Calculated properties

HSE06 ΔSCF on r²SCAN geometries gives an In atom (with a share of the trapped electrons; neighbours O at 2.14, 2.16 and 2.19 Å; nearest metal Zn at 2.57 Å; 2.28 Å from the defect) at an O vacancy (charge 0; the missing O was bonded to 1 In, 1 Ga and 2 Zn; nearest metals Zn at 2.1 Å, Ga at 2.2 Å, In at 2.3 Å, Zn at 2.4 Å and Zn at 3.0 Å) in underdense amorphous InGaZnO4 of density 4.75 g/cm³ (remark: not checked against measurements; a learned potential made the glass) an In 3d XPS binding energy shift vs. the mean over In atoms in the defect-free film of -0.65 eV.